Computed values

According to r²SCAN, CsSc2Te2 (space group I4/mmm, No. 139) (remark: the magnetic order is undecided) has a magnetic moment of 0.60 μ_B/atom. According to r²SCAN, CaI4LiNa (space group P4122, No. 91) has a magnetic moment of 0.00 μ_B/atom. According to HSE06, BaNaO6SbSn (space group F-43m, No. 216) has a magnetic moment of 0.00 μ_B/atom. At the r²SCAN level, Ge6Os7Zr4 (space group Im-3m, No. 229) shows a magnetic moment of 0.00 μ_B/atom. According to rev-vdW-DF2, Co2Ga4GeZn (space group P-1, No. 2) has a magnetic moment of 0.00 μ_B/atom. At the r²SCAN level, Ga2MgO7Sc2 (space group Pm, No. 6) shows a magnetic moment of 0.00 μ_B/atom. At the r²SCAN level, CsLi4Mg2O36Si12V3 (space group C2, No. 5) shows a magnetic moment of 0.00 μ_B/atom. According to r²SCAN+rVV10, BiNb2S4 (space group Imm2) has a magnetic moment of 0.00 μ_B/atom.